- MgCd₂SnO₄ (Amm2), -1% strain applied along the [010] axis: MACE-MPA-0+D3(BJ) (machine-learned potential) (remark: doubtful: it relaxed to a cell whose proportions differ from the given one's by over 8%) energy relative to the unstrained cell 0.254 meV/atom, uniaxial stress, positive in tension -0.564 GPa
- MgCdPb2O4 (Pm), +3.6% shear strain between [001] and [010]: DFT (PBE) energy relative to the unstrained cell 0.805 meV/atom, shear stress 0.361 GPa